Simulation summary

anduoite (ruthenium diarsenide) (ε_[010] = +1.5%, uniaxial) was studied in GGA-PBE, where its electron band mass equals 0.75 m_0.
In2GaYN4 in Pm (ε_[001] = +1%, uniaxial) was studied in r2SCAN meta-GGA, where its electron band mass equals 0.14 m_0.
Within GGA-PBE, an atomically thin sheet of MnBiSbTe4 (isotropic in-plane strain of +3.6%) (remark: doubtful: the gap is so narrow that the bands may be inverted) is found to have an electron band mass of 0.10 m_0.
Within GGA-PBE, rock-salt lithium chloride (at p = 12 GPa) is found to have an electron band mass of 0.40 m_0.